According to DFT-HSE06, Vac(Al)^{0} (next to 12 Al) in TiAl6 in C2/m (Ti-rich environment, 56 atoms per supercell) (remark: doubtful: it includes the strain energy of another functional's geometry) has an E_form of 0.62 eV.
According to rVV10, Zr2TiPdTe8 in Pm has an E_f of -0.61 eV/atom.
According to HISS, Zn2SeTe in Cm has an effective mass of electrons of 0.13 mₑ.
According to DFT-r2SCAN, Zn(Mg) in MgLaSn2 in I-42m (1-in-8 replacement) has a unit-cell parameter a of 8.343 angstrom, a c of 12.55 angstrom, an average distance from the impurity site to the 5 nearest atoms of 3.029 angstrom and a ΔV_atom/V_atom of -0.565 %.